Fe₄GeSi₃ (R3, #146) by DFT-PBEsol => length of lattice vector a 6.277 Å, unit-cell parameter c 7.755 Å, mass per unit volume 7.158 g/cm^3, average distance from each atom to its closest neighbor 2.283 Å